Simulation summary

SCAN gives La4Rh (I4_1/amd) a density of states within about 0.4 eV of the Fermi level of 1.149 states/eV per atom.
HSE06 hybrid DFT gives PdAg2 (Pnma) a density of states within about 0.4 eV of the Fermi level of 0.229 states/eV per atom.
AM05+SOC gives La2Ce4CoSn2 (Amm2) a density of states within about 0.4 eV of the Fermi level of 3.155 states/eV per atom, a largest spin moment on one atom of 0.487 μB and a largest orbital moment on one atom, in size of 0.403 μB.
HSEsol predicts that ScAg5 (P4/mmm) has a density of states within about 0.4 eV of the Fermi level of 0.339 states/eV per atom.
HISS predicts that a neutral Ca interstitial in Ba2CaAu (P4/mmm) (32-atom cell) has a density of states within about 0.4 eV of the Fermi level of 0.831 states/eV per atom.
r2SCAN meta-GGA gives the Br_Te defect in AuCu2GeTe4 (I-42m) (1 in 16) a density of states within about 0.4 eV of the Fermi level of 0.369 states/eV per atom.
HSE06 hybrid DFT predicts that the O_i⁰ defect in ScPd14Ag (P4/mmm) (32-atom cell) has a density of states within about 0.4 eV of the Fermi level of 0.720 states/eV per atom.
r2SCAN+rVV10 predicts that the Va_Sb⁰ defect in HfNi6Sb (P4/mmm) (32-atom cell) has a density of states within about 0.4 eV of the Fermi level of 0.770 states/eV per atom.